cubic zinc monosulfide (ZnS) [F4̄3m], 90-degree Shockley partial, Burgers vector 1/6⟨112⟩, line along ⟨110⟩, glide plane (111), core structure: glide set, unreconstructed, dipole array with cores 18 Å apart
functional: r²SCAN
remark: not checked against measurements
shortest Zn-S bond (at the Zn core): 2.22 Å
longest Zn-S bond (at the Zn core): 2.54 Å